crystal & space group & system & functional & remark & result \\
\hline
CaP₂O₄H₄ & C2/c, #15 & F atom occupying an O lattice site (FO) (2-fold site), site fraction 1/16 & DD-RSH-CAM & - & calculated gap between filled and empty levels 5.266 eV; net spin moment of the cell 1 μB; largest spin moment on one atom 0.243 μB \\
HgLiFrSe₂(100) surface & I4̄m2, #119 & 8.8 Å thick film & HSE & - & calculated smallest direct gap 2.255 eV \\
Ge₁₀Si₃C₃ & P3m1, #156 & - & HSE & - & density of states within about 0.4 eV of the Fermi level 0.072 states/eV per atom \\
Ga₄Co₅Mn(110) surface & P4/mmm, #123 & 6.0 Å thick film & r²SCAN & doubtful: the cell isn't fully relaxed & density of states within about 0.2 eV of the Fermi level 0.512 states/eV per atom; spin polarisation near the Fermi level -15.81 %; largest spin moment on one atom 3.685 μB \\
Cd2SSe & Pm & neutral Se vacancy (site 2 of 3), 24-atom cell & r²SCAN & - & calculated widest gap near the Fermi level 1.577 eV; calculated gap between filled and empty levels 1.577 eV \\
CdZn3S3Se & Cm & - & MS-PBEl & doubtful: it includes the strain energy of another functional's geometry & formation energy -0.67 eV/atom \\
K₄RbF₅ & - & (110)-cut slab, slab thickness ca. 11 Å, Miller indices {321} in the underlying cubic lattice, Tl substitution at the outermost K positions & HSE & - & calculated band gap 5.91 eV \\
GaIn₂Te₃ & P3̄m1, #164 & neutral Te on the Ga site (TeGa), 24-atom supercell, referenced to the pure elements & r²SCAN & doubtful & formation energy 0.90 eV \\